Computed values

Formula, System, Method, Remark, Relative energy ΔE of the reactant complex (free gas + empty glass = 0) [eV]
Si₂₈B₂₄N₅₄C₈H₁₀ model of amorphous SiBCN with 8 at.% hydrogen, "reaction B-C + HF → B-F + H-C of one molecule with one B-C bond, at one 1.61 Å bond taken as typical, where the attacked boron bonds to 2 N and 1 C and the departing carbon to 1 B and 3 Si, making angles of 102°, 110° and 132° with the bond", PBE0-D3(BJ) on r²SCAN+rVV10 geometries, not checked against measurements; the glass is a bond-switching model; this glass's gap and easiest reactions may be those of defects, -0.65